With transition-state theory on HSE06-D3(BJ)//r²SCAN+rVV10 with a ωB97M-V cluster correction, we obtain for the reaction SiH3CH3(g) → SiH2CH3* + H* (dissociative adsorption; SiH2CH3 goes to the Ge atom and H to the Si atom) at two bonded surface atoms (bare Si and bare Ge) on Si(110) surface with its remaining dangling bonds terminated by H (cell cross-section 1.25 nm² parallel to the surface) (remark: r2SCAN+rVV10 missed its lab check on barriers) a log10 of the surface reaction rate constant in s⁻¹, starting from the adsorbed state, at 800 °C of 9.7 and a log10 of the surface reaction rate constant in s⁻¹, starting from the adsorbed state, at 1000 °C of 10.1.
With transition-state theory on rev-vdW-DF2//r²SCAN+rVV10, we obtain for the reaction aniline → C6H6N* + H* (by C-H scission) on bare (001) face of TiSi2 in the C54 structure (Strukturbericht notation) (supercell area 1.57 nm², p_gas = 10 Pa) (remark: this method missed its lab check on sticking probabilities; assumes that the H is carried off; includes a rearrangement of the surface; the slab has a lower form; with estimated vibrations) a log10 of the net rate per site in s⁻¹ at 150 °C, for this reaction in the absence of competing ones of 0.8, a log10 of the net rate per site in s⁻¹ at 250 °C, for this reaction in the absence of competing ones of 2.9, a log10 of the net rate per site in s⁻¹ at 350 °C, for this reaction in the absence of competing ones of 2.6 and a log10 of the net rate per site in s⁻¹ at 450 °C, for this reaction in the absence of competing ones of 2.1.
Calculations on interstitial fluorine in amorphous indium gallium zinc oxide (In:Ga:Zn = 3:2:1) (site occupied as fluoride at defect charge -1, F bound 2.05 Å from In and 2.12 Å from Zn, electron chemical potential at the CBM, ½F2 reference state) with HSE06 (relaxed in HSE06) (remark: a learned potential made the glass; not checked against measurements; one site in one model) yield an E_form, charge state -1 of -2.66 eV.
Calculations on the second intermediate in the aqueous cleavage of the Si-N bond of Si(NHSiH3)2(NH2)-NHSiH3 (a cluster model of silicon nitride) by water (3 further explicit waters, in pure water, associative path; at this point: adduct) with B3LYP-D4/C-PCM yield an internuclear distance of the scissile Si–N bond to the leaving group of 2.090 Å, a Si–O bond distance (new bond) of 1.604 Å and an angle between the newly formed bond and the leaving-group bond of 91 degrees.
With ωB97M-V//ωB97X-D3(BJ), we obtain for gaseous ScCl (name: scandium monochloride) (remark: not checked against measurements) a VDE of the anion of 1.23 eV.
Calculations on a Ga atom (neighbours O at 1.84, 1.86, 1.87 and 1.97 Å; nearest metal Zn at 2.90 Å; 1.86 Å from the defect) at an O vacancy (charge +1; the missing O was bonded to 2 In, 1 Ga and 1 Zn; nearest metals Ga at 1.9 Å, Zn at 2.0 Å, In at 2.2 Å, In at 2.3 Å and In at 3.7 Å) in amorphous InGaZnO4 (cooled at 270 K/ps) with LAK on r²SCAN geometries (remark: a learned potential made the glass; it may ionize in a larger cell; this form is never the stable one in HSE06) yield a spin-up minus spin-down s-electron count in the atomic PAW sphere of 0.011 electrons, a p-orbital spin population in the atom's PAW sphere of 0.009 electrons and a nd↑ − nd↓ in the atom's PAW sphere of 0.005 electrons.
With PBE0-D3(BJ) on r²SCAN+rVV10 geometries, we obtain for one H2 molecule in amorphous organosilicate dielectric (SiCOH) with a CH2 bridge fraction of 0.25 (model composition Si32C16O48H32) (at the bottleneck of one simulation cell, centered 1.87 Å from the nearest atom of the unperturbed glass, shortest guest–host contact H···H 1.93 Å) (remark: not checked against measurements; the glass is a bond-switching model) a gas permeation barrier, taken as the maximum insertion energy along the easiest path through the glass with respect to the free gas of 0.04 eV and a diffusion energy barrier ΔE_diff (top of the easiest pathway through the glass, with the lowest-energy site as zero) of 0.16 eV.
With RPBE//rev-vdW-DF2, we obtain for [CH3][N]1[SiH]2[N]([CH3])[C]12[CH3] adsorbed on Co(0001) (remark: the same calculation in rev-vdW-DF2 missed its lab check on binding energies; some starts fell apart, so it may be short-lived) a free energy of adsorption with harmonic vibrational contributions at 200 °C and 10 Pa of -0.93 eV, a free energy of adsorption with harmonic vibrational contributions at 300 °C and 10 Pa of -0.66 eV and a free energy of adsorption with harmonic vibrational contributions at 400 °C and 10 Pa of -0.39 eV.